DFT results

According to PET-OMat-S (machine-learned potential), Ta$_5$Ti$_3$ in Im$\bar{3}$m, no. 229 has an aggregate compressional wave velocity V$_P$ of 3.797 km s⁻¹, a polycrystalline shear wave velocity of 1.332 km s⁻¹ and a Debye temperature from elastic constants of 172.8 K.